Simulation summary

We ran HSE06 on a germanium atom occupying an aluminum lattice site next to a zirconium atom occupying an aluminum lattice site in aluminum nitride (charge -1, spin 1/2, about Cs symmetry, nucleus: Al with 4 N at 1.85 to 1.90 Å, 3.34 Å from the atom with the most spin, mean of 2 alike) (remark: the isotropic part lacks core polarization) and found that its smallest-magnitude principal component of A(²⁷Al) is 20.5 MHz, its intermediate-magnitude principal value of the ²⁷Al hyperfine tensor is 20.9 MHz and its principal ²⁷Al hyperfine coupling of largest magnitude is 24.8 MHz.